DFT results

According to HSE06, N on Si's site with added H near the interface of nitrided SiO2 on Si(001) (located in Si, interface 1 at a distance of 2.6 Å) (remark: one site in one model; includes a wider rearrangement of the stack; the passivant doesn't stay bonded at the defect; not checked against measurements) has a binding energy (positive if bound) relative to a free H atom (charge 0 before and after) of 3.74 eV and a binding energy (positive if bound) relative to a free H atom (Fermi level at mid-gap of Si) of 3.74 eV.
According to HSE06, O vacancy with added H near the amorphous SiO2/amorphous InGaZnO4 interface (model 2) (1.7 Å from interface 1 on the amorphous SiO2 side) (remark: one site in one model; includes a wider rearrangement of the stack; not checked against measurements) has a binding energy (positive if bound) relative to a free H atom (charge -1 before and after) of 4.28 eV.